According to PBE+D3, the (100) surface of CsPbBr3 in I4/mcm (4.1 Å film) has an electron affinity χ of 3.83 eV.
According to vdW-DF-cx, the (11-20) facet of IrCu intermetallic in R-3m (8.0 Å thick film) has a surface energy per unit area of 3.10 J m-2.
According to DFT-LDA, a 2D sheet of CaH<sub>2</sub>O<sub>2</sub> in P-3m1 (3 ML) has an electron affinity χ of 1.09 eV.
At the GFN1-xTB (tight binding) level, a neutral W vacancy defect (Vac<sub>W</sub>) (site 1 of 2) in ordered W<sub>0.75</sub>Mo<sub>0.25</sub>S<sub>2</sub> in P-6m2 (supercell of 48 atoms) shows a calculated electronic gap between occupied and empty levels of 0.000 eV.
At the PBE+D3(BJ) level, a neutral H vacancy defect (Vac<sub>H</sub>) in gamma-HAlO<sub>2</sub> in Cmc2<sub>1</sub> (32-atom supercell at +0.8% (010) epitaxial strain) shows a net spin magnetisation per cell of 1 μ_B and a highest spin magnetic moment among all atomic sites of 0.509 μ_B.
According to GGA-PBE, Nb incorporated on the Ta sublattice (Nb<sub>Ta</sub>) in tantalum nitride (TaN) in P-6m2 (-2.4% (0001) epitaxial strain, dopant fraction 1/18) has a D(E) averaged from about 0.4 eV below to about 0.4 eV above E<sub>F</sub> of 0.050 states/eV per atom.
According to HSE06@PBE, the (11-20) surface of CsAsF6 in R-3 (3.7 Å film) has an electron affinity χ of 2.49 eV.
At the PET-OMat-S (machine-learned potential) level, ZnAg<sub>5</sub>Sb<sub>2</sub> (zinc silver antimonide) in C2 (widely separated impurity pair) shows a defect–defect interaction energy (negative if attractive) of -0.081 eV.